DFT results

[r2SCAN+D3(BJ)] Ca-Mg-Al compound Ca₅Mg₄Al in P4/mmm, neutral missing Al atom (v_Al), supercell size: 40 atoms: DOS within ~0.4 eV of E_F = 0.738 states/eV per atom
[GGA-PBEsol] Ca-Pt-Ni compound Ca₂PtNi₃ in R-3m, Ba-for-Ca substitution (Ba_Ca), 1 of 8 replaced: DOS within ~0.4 eV of E_F = 0.751 states/eV per atom